ThMn2Ge2 (space group I4/mmm) | DFT (r2SCAN) | elastic shear modulus 63.9 GPa | Young's modulus 157 GPa | Poisson's ratio 0.23 | mass density 8.58 g/cc | modulus of hydrostatic compression 97.0 GPa | elastic anisotropy (universal index) 0.14
Ca2MgMoO6 (space group #14) | DFT (r2SCAN) | elastic shear modulus 85.5 GPa | Young's modulus 215 GPa | Poisson's ratio 0.26 | mass density 4.28 g/cc | modulus of hydrostatic compression 149 GPa | elastic anisotropy (universal index) 0.07
BaPt2P3 (space group #14) | DFT (r2SCAN) | elastic shear modulus 35.6 GPa | Young's modulus 94.9 GPa | Poisson's ratio 0.33 | mass density 7.58 g/cc | modulus of hydrostatic compression 89.1 GPa | elastic anisotropy (universal index) 6.7
KUSi2O7 (space group #127) | r²SCAN+U | elastic shear modulus 48.6 GPa | Young's modulus 127 GPa | Poisson's ratio 0.31 | mass density 4.22 g/cc | modulus of hydrostatic compression 110 GPa | elastic anisotropy (universal index) 0.99